DFT results

r2SCAN meta-GGA gives orthorhombic V$_2$AuS$_4$(031) surface (space group Imm2) (V termination above S and Au, from the bulk band edges) an E$_{vac}$ − E$_{VBM}$ of 5.4 eV.